First-principles data

Calculations on NaZnP (space group P4/nmm) (temperature: 300) with Boltzmann equation in PET-MAD (on a structure that the potential relaxed and DFT didn't) yield a phonon mean free path at 50% cumulative lattice thermal conductivity at 300 K (BTE, machine-learning potential) of 16.4 nm.

With Boltzmann equation in PET-MAD (on a structure that the potential relaxed and DFT didn't), we obtain for RbNaO (space group P4/nmm) (temperature: 300) a phonon mean free path at 50% cumulative lattice thermal conductivity at 300 K (BTE, machine-learning potential) of 2.0 nm.